an isolated pair of neutral Mg and Lu atoms, lowest electronic state found by scalar-relativistic r2SCAN → energy difference ΔE between the second-lowest and lowest electronic configurations found at a separation of 0.3 Å 0.64 eV, energy difference ΔE between the second-lowest and lowest electronic configurations found at a separation of 0.35 Å 0.56 eV, energy difference ΔE between the second-lowest and lowest electronic configurations found at a separation of 0.4 Å 0.37 eV, energy difference ΔE between the second-lowest and lowest electronic configurations found at a separation of 0.45 Å 0.23 eV, energy difference ΔE between the second-lowest and lowest electronic configurations found at a separation of 0.5 Å 0.13 eV, energy difference ΔE between the second-lowest and lowest electronic configurations found at a separation of 0.6 Å 0.51 eV
an isolated pair of neutral Fe and Os atoms, lowest electronic state found by scalar-relativistic r2SCAN → energy difference ΔE between the second-lowest and lowest electronic configurations found at a separation of 1.4 Å 0.60 eV, energy difference ΔE between the second-lowest and lowest electronic configurations found at a separation of 1.5 Å 0.26 eV, energy difference ΔE between the second-lowest and lowest electronic configurations found at a separation of 1.6 Å 0.13 eV, energy difference ΔE between the second-lowest and lowest electronic configurations found at a separation of 1.8 Å 0.01 eV, energy difference ΔE between the second-lowest and lowest electronic configurations found at a separation of 2 Å 0.62 eV
K + V system (two neutral atoms in free space), lowest electronic state identified by scalar-relativistic r2SCAN → energy difference ΔE between the second-lowest and lowest electronic configurations found at a separation of 0.35 Å 0.61 eV, energy difference ΔE between the second-lowest and lowest electronic configurations found at a separation of 0.7 Å 0.04 eV, energy difference ΔE between the second-lowest and lowest electronic configurations found at a separation of 0.8 Å 0.47 eV, energy difference ΔE between the second-lowest and lowest electronic configurations found at a separation of 0.9 Å 0.04 eV, energy difference ΔE between the second-lowest and lowest electronic configurations found at a separation of 1 Å 0.20 eV, energy difference ΔE between the second-lowest and lowest electronic configurations found at a separation of 1.5 Å 0.86 eV
an isolated pair of neutral Fe and Sn atoms, lowest electronic state found by scalar-relativistic r2SCAN → energy difference ΔE between the second-lowest and lowest electronic configurations found at a separation of 1 Å 0.01 eV, energy difference ΔE between the second-lowest and lowest electronic configurations found at a separation of 1.1 Å 0.04 eV, energy difference ΔE between the second-lowest and lowest electronic configurations found at a separation of 1.2 Å 0.05 eV, energy difference ΔE between the second-lowest and lowest electronic configurations found at a separation of 1.3 Å 0.22 eV, energy difference ΔE between the second-lowest and lowest electronic configurations found at a separation of 1.4 Å 0.21 eV, energy difference ΔE between the second-lowest and lowest electronic configurations found at a separation of 1.5 Å 0.23 eV
Xe + W system (two neutral atoms in free space), lowest electronic state identified by scalar-relativistic r2SCAN → energy difference ΔE between the second-lowest and lowest electronic configurations found at a separation of 0.45 Å 0.51 eV, energy difference ΔE between the second-lowest and lowest electronic configurations found at a separation of 0.6 Å 0.81 eV, energy difference ΔE between the second-lowest and lowest electronic configurations found at a separation of 0.7 Å 0.29 eV, energy difference ΔE between the second-lowest and lowest electronic configurations found at a separation of 0.8 Å 0.91 eV, energy difference ΔE between the second-lowest and lowest electronic configurations found at a separation of 0.9 Å 0.94 eV, energy difference ΔE between the second-lowest and lowest electronic configurations found at a separation of 1 Å 0.90 eV
Be + Cl system (two neutral atoms in free space), lowest electronic state identified by scalar-relativistic r2SCAN → energy difference ΔE between the second-lowest and lowest electronic configurations found at a separation of 0.07 Å 0.01 eV, energy difference ΔE between the second-lowest and lowest electronic configurations found at a separation of 0.1 Å 0.43 eV, energy difference ΔE between the second-lowest and lowest electronic configurations found at a separation of 0.125 Å 0.44 eV, energy difference ΔE between the second-lowest and lowest electronic configurations found at a separation of 0.25 Å 0.65 eV, energy difference ΔE between the second-lowest and lowest electronic configurations found at a separation of 0.3 Å 0.08 eV, energy difference ΔE between the second-lowest and lowest electronic configurations found at a separation of 0.35 Å 0.34 eV
Ti + Pd system (two neutral atoms in free space), lowest electronic state identified by scalar-relativistic r2SCAN → energy difference ΔE between the second-lowest and lowest electronic configurations found at a separation of 0.45 Å 0.61 eV, energy difference ΔE between the second-lowest and lowest electronic configurations found at a separation of 0.5 Å 0.11 eV, energy difference ΔE between the second-lowest and lowest electronic configurations found at a separation of 0.6 Å 0.20 eV, energy difference ΔE between the second-lowest and lowest electronic configurations found at a separation of 0.7 Å 0.68 eV, energy difference ΔE between the second-lowest and lowest electronic configurations found at a separation of 0.9 Å 0.88 eV, energy difference ΔE between the second-lowest and lowest electronic configurations found at a separation of 1 Å 0.42 eV
V + Fe system (two neutral atoms in free space), lowest electronic state identified by scalar-relativistic r2SCAN → energy difference ΔE between the second-lowest and lowest electronic configurations found at a separation of 0.8 Å 0.46 eV, energy difference ΔE between the second-lowest and lowest electronic configurations found at a separation of 0.9 Å 0.41 eV, energy difference ΔE between the second-lowest and lowest electronic configurations found at a separation of 1 Å 0.28 eV, energy difference ΔE between the second-lowest and lowest electronic configurations found at a separation of 1.1 Å 0.03 eV, energy difference ΔE between the second-lowest and lowest electronic configurations found at a separation of 1.2 Å 0.12 eV, energy difference ΔE between the second-lowest and lowest electronic configurations found at a separation of 1.3 Å 0.01 eV